When BaSrHf2O6 (#123) is calculated with MS2 (remark: doubtful), the hole mass (harmonic mean over directions) is 1.266 m_e.
When ordered Zr0.25Ti0.75Si2 (#38) (-0.8% uniaxial strain parallel to [010]) is calculated with r²SCAN, the lattice constant a is 7.190 Å, the lattice constant b is 3.545 Å, the lattice constant c is 13.94 Å, the density is 4.293 g/cm³, the mean distance to the nearest neighbour is 2.498 Å and the shortest distance from Ti to its first shell of neighbours is 2.579 Å.
When Hf3WC4 (R-3m) (+1.2% biaxial strain in the (11-20) plane) is calculated with SevenNet-0 (machine-learned potential), the energy relative to the unstrained cell is 4.604 meV/atom and the mean in-plane stress, positive in tension is 5.093 GPa.
When TiBiFe2O6 (#146) (-1.6% uniaxial strain parallel to [0001]) is calculated with MACE-MPA-0 (machine-learned potential), the volume is 12 Å³/atom.